First-principles data

1. low-density a-InGaZnO₄ (ρ = 5.24 g/cm³), O atom (bonded to 1 In, 1 Ga and 1 Zn; 3.44 Å from the defect) at an O vacancy holding one H (charge +1; as H on metal; the missing O was bonded to 2 Ga and 2 Zn; nearest metals Ga at 1.8 Å, Ga at 1.9 Å, Zn at 2.6 Å, Zn at 3.3 Å and Zn at 3.6 Å): DFT-r2SCAN (remark: not checked against measurements; a learned potential made the glass; without the cell's charged background, about 0.2 eV higher per unit of positive charge; with the core hole its sign may differ) initial-state O 1s binding-energy shift (relative to its element's mean in the defect-free film) -0.23 eV, initial-state O 1s binding-energy shift (relative to the same atom without the defect) 0.06 eV
2. α-cristobalite SiO2(101) with 4.9 single silanols per nm², then modified (added HCl: 0.6 per nm²), recoil ejection of Cl from the surface, outward normal impulse on the chlorine atom, bound to 1 surface silicon atom and recessed 1.59 Å from the highest atom, 1.63 nm² simulation cell at 0 K: PBEsol on r²SCAN geometries (remark: not checked against measurements) frozen-atom removal energy (to take neutral Cl far away with every atom frozen) 5.28 eV